First-principles data

| Formula | Case | Functional | Result |
|---|---|---|---|
| HfO2 in the monoclinic P21/c phase with cation-site fractions of 3.12% Al and 3.12% Sc and a compensating O-site vacancy fraction of 1.56% | zero external stress, random alloy modelled by one Hf30AlScO63 SQS | r²SCAN+rVV10 | average Z*_Born(Al) 3.31 e; average Z*_Born(Hf) 5.10 e; average Z*_Born(Sc) 3.92 e; average Z*_Born(O) -2.54 e |
| tetragonal (P42/nmc) Hf0.5Zr0.5O2 with Al on 6.25% of the cation sites and F on 3.12% of the anion sites | stress-free, one quasi-random Hf15Zr15Al2O62F2 cell | r²SCAN+rVV10 | average Z*_Born(Al) 3.25 e; average Z*_Born(Hf) 5.24 e; average Z*_Born(Zr) 5.31 e; average Z*_Born(O) -2.61 e; average Z*_Born(F) -1.51 e |